Calculated properties

Within PET-OMAD-S (machine-learned potential), ZnCdSe₂ (space group P3m1, #156) is found to have a V/N of 25.2 Å³/atom. Sr₃HfTi₂O₉ (space group P4/mmm, #123) was studied in MACE-MPA-0+D3(BJ) (machine-learned potential), where its E_form equals -3.45 eV/atom.